Calculated properties

Experiment gives Na2ZnO2 (phase not stated) a formation enthalpy of -188 kcal/mol (298 K). According to r²SCAN, Na2ZnO2 (Ibam) has a formation energy per atom of -1.51 eV atom⁻¹.

At the HSE06+D3 level, CsSb4O6Cl (P6/mmm) shows a formation energy per atom of -1.38 eV atom⁻¹.

At the optB86b-vdW level, Y2CI2 (R-3m) shows a formation energy per atom of -1.08 eV atom⁻¹.

At the r2SCAN+rVV10 level, BaSrAuGa (F-43m) shows a formation energy per atom of -0.50 eV atom⁻¹.

At the r2SCAN+rVV10 level, ScAlCO (P63mc) shows a formation energy per atom of -1.96 eV atom⁻¹.

According to r²SCAN, Sr2RuH6 (Fm-3m) has a formation energy per atom of -0.70 eV atom⁻¹.

At the r2SCAN+rVV10 level, MgAl2Te4 (I-4) shows a formation energy per atom of -0.69 eV atom⁻¹.

At the r2SCAN+rVV10 level, Zn2Al2S5 (C2) shows a formation energy per atom of -1.13 eV atom⁻¹.

According to r2SCAN+rVV10, CsMgPt5Bi2 (P4/mmm) has a formation energy per atom of -0.33 eV atom⁻¹.

According to r2SCAN+rVV10, SnBiAsTe (F-43m) has a formation energy per atom of -0.13 eV atom⁻¹.

According to r2SCAN+rVV10, Cs2SnCl4 (I4/mmm) has a formation energy per atom of -1.87 eV atom⁻¹.

At the r²SCAN level, AcAlGe (Imma) shows a formation energy per atom of -0.66 eV atom⁻¹.

At the r2SCAN+rVV10 level, 1T-HfTe2 shows a formation energy per atom of -0.98 eV atom⁻¹.

According to r²SCAN, ZrNbSb (I4/mmm) has a formation energy per atom of -0.63 eV atom⁻¹.

Measurements on CdSO4 (Pmn21) find a formation enthalpy of -926.17 kJ/mol (298 K). According to r²SCAN, CdSO4 (Cmcm) has a formation energy per atom of -1.53 eV atom⁻¹.

At the r²SCAN level, LiBaPt (Pnma) shows a formation energy per atom of -0.63 eV atom⁻¹.

At the r2SCAN+rVV10 level, SnF3 (R-3) shows a formation energy per atom of -2.61 eV atom⁻¹.

According to r²SCAN, LuAgTe2 (P3m1) has a formation energy per atom of -0.99 eV atom⁻¹.

At the r2SCAN+rVV10 level, YAgSe2 (P2_12_12_1) shows a formation energy per atom of -1.42 eV atom⁻¹.

According to r²SCAN, CsSrHfF7 (Imma) (without spin polarization) has a formation energy per atom of -3.89 eV atom⁻¹.

According to r²SCAN, Hf3P2 (Pnma) has a formation energy per atom of -1.26 eV atom⁻¹.

At the r2SCAN+rVV10 level, Ca4Bi2Se (I-42d) shows a formation energy per atom of -1.38 eV atom⁻¹.

According to r²SCAN, KRaBaPt (P3m1) has a formation energy per atom of -0.51 eV atom⁻¹.

According to r²SCAN, K2SnTeO6 (R3) has a formation energy per atom of -1.67 eV atom⁻¹.